Simulation summary

When the P_S defect (site 3 of 3) in Sn4S3Se3Te2 (Pm) (on 1 of 6 sublattice sites) is calculated with rVV10, the DOS within ~0.4 eV of EF is 0.325 states/eV per atom. When Sc2PSe (Pmmn) is calculated with r2SCAN+rVV10, the DOS within ~0.4 eV of EF is 0.370 states/eV per atom. When BiSn3Cu2Au2 (P3m1) is calculated with HSE06, the DOS within ~0.4 eV of EF is 0.365 states/eV per atom. We ran TM on Au substituting for Rh (site 2 of 2) in HfNbRh6 (P-6m2) (1 in 18) and found that its DOS within ~0.4 eV of EF is 0.809 states/eV per atom. When Zn2Au5W (Fmmm) is calculated with r2SCAN, the DOS within ~0.4 eV of EF is 0.419 states/eV per atom. When the Pb_In defect in InNi4Pd (F-43m) (on 1 of 4 sublattice sites) is calculated with HSE06, the DOS within ~0.4 eV of EF is 0.615 states/eV per atom. When N substituting for S (next to 2 Mo and 1 Nb) in NbMo3S3Se5 (Cm) (1 in 6) is calculated with LDA (remark: doubtful: the average over energy may be far from the value at the Fermi level itself, and can even change the other way), the DOS within ~0.4 eV of EF is 0.344 states/eV per atom. When Au2Ba4O (I4/mmm) is calculated with r2SCAN, the DOS within ~0.4 eV of EF is 0.809 states/eV per atom.